First-principles data

NbP<sub>4</sub>O<sub>12</sub> in Pbcn by HSE06 → calculated smallest valence-to-conduction band separation at the same k-point 2.13 eV
PtSnS<sub>4</sub> in P2/m by r²SCAN+rVV10 → calculated smallest valence-to-conduction band separation at the same k-point 1.57 eV
wurtzite AlAs in P6<sub>3</sub>mc by HSE06 → calculated smallest valence-to-conduction band separation at the same k-point 2.55 eV; vs lab value: AlAs (F-43m): smallest direct gap = 3.13 eV
LaHfTaO<sub>6</sub> in P312 by r²SCANh → calculated smallest valence-to-conduction band separation at the same k-point 5.82 eV, density 7.68 g/cm3
Sr<sub>2</sub>BiCoTi<sub>2</sub>O<sub>9</sub> in P3c1 by HSE06 → calculated smallest valence-to-conduction band separation at the same k-point 4.00 eV, calculated fundamental gap including spin–orbit effects 3.82 eV
BaGeSe<sub>2</sub> in Cc by HSE06 → calculated smallest valence-to-conduction band separation at the same k-point 2.39 eV, calculated fundamental gap including spin–orbit effects 2.22 eV
SiP<sub>2</sub>O<sub>7</sub> in P6<sub>3</sub>/m by HSE06 → calculated smallest valence-to-conduction band separation at the same k-point 8.18 eV, density 2.87 g/cm3, energy above the convex hull of competing phases -35 meV atom⁻¹; vs lab value: SiP2O7 (AIII, monoclinic, P21/c): density = 3.046 g/cm³ (single crystal, X-ray density, X-ray diffraction)
Cu<sub>2</sub>CdPtO<sub>4</sub> in C2/m by HSE06 → calculated smallest valence-to-conduction band separation at the same k-point 2.27 eV